Computed values

## Ca4Bi4O8ICl3 (Cm)
DFT-HSE06 results
density: 5.634 g cm⁻³
average nearest-neighbor distance: 2.394 angstrom
unit-cell edge length a: 11.38 angstrom
unit-cell edge length b: 11.15 angstrom
unit-cell parameter c: 6.642 angstrom
conventional-cell β: 108.3 degrees

## Au3Sn4, (100) slab, about 8 Å thick (on the ordered crystal's own axes), with Ge for the outermost Sn
DFT-HSE06 results
remark: doubtful
D(E) averaged from about 0.2 eV below to about 0.2 eV above EF: 0.255 states/eV per atom

## Hf2CSn (R-3m), neutral Hf interstitial (Hf_i), 28-atom cell
DFT-PBEsol results
D(E) averaged from about 0.4 eV below to about 0.4 eV above EF: 0.455 states/eV per atom

## Cs3Rb2CuSb2 (R-3m), (11-20) slab, 12.5 Å film
DFT-HSE06 results
specific surface energy: 0.24 J/m2

## Mg3N2 (P63/mmc), (10-10) slab, 6.0 Å film
DFT (LDA) results
remark: doubtful: it includes the strain energy of another functional's geometry
specific surface energy: 1.44 J/m2

## Cr2TiZr2N5 (R3m), neutral Cr vacancy (site 1 of 2), 40-atom cell
DFT-HSE06 results
remark: not the ground state
largest local magnetic moment (spin contribution): 2.374 μB

## WMo2Si6 (Fmmm)
SevenNet-0 (machine-learned potential) results
mean atomic volume: 13.7 Å3/atom

## NaFeH3 (P63/mmc), Fe-site Cr (Cr_Fe), 1 in 6
MS-B86bl results
D(E) averaged from about 0.4 eV below to about 0.4 eV above EF: 0.267 states/eV per atom
electron spin polarization in an energy window around EF: -66.08 %
total spin moment ms of the cell: 10 μB
largest local magnetic moment (spin contribution): 3.034 μB

## Rb3K3Cd6AsP5 (P31m)
DFT-r2SCAN results
hole effective mass (harmonic mean over directions): 0.121 m0
mixing energy relative to RbKCd2P2 and RbKCd2As2 in the P-3m1 structure: 0.794 meV atom⁻¹

## GeTe (P4/m), (100) surface, 11.1 Å film
HISS results
E_vac − E_CBM: 4.05 eV
experiment: GeTe (R3m): electron affinity = 4.2 eV (2e+20 carriers per cm³, from Al-Al2O3-GeTe junction, tunnelling)

## Ca9Bi3N2 (P-3m1), neutral Ca-site vacancy (V_Ca) (13-fold site), 28-atom cell, from the pure elements
r2SCAN+SOC results
remark: doubtful: it includes the strain energy of another functional's geometry
formation enthalpy: 0.31 eV

## NbNi2 (I4/mmm), neutral Ni on the Nb site (Ni_Nb), 27-atom cell, Ni-rich
DFT-HSE06 results
remark: doubtful: it includes the strain energy of another functional's geometry
formation enthalpy: 1.15 eV